- YZrPd₂ [Amm2]: PBEsol E_form -0.7 eV atom⁻¹
- Al₆P₃AsSb₂ [P3m1]: PBEsol E_form -0.3 eV atom⁻¹
- Cu₂ZnI₄ [I4̄2m]: PET-MAD-S 1.6 (machine-learned potential) E_form -0.5 eV atom⁻¹
- MgAl₂B₂O₇ [R32]: SCAN (remark: doubtful: it includes the strain energy of another functional's geometry) E_form -3.0 eV atom⁻¹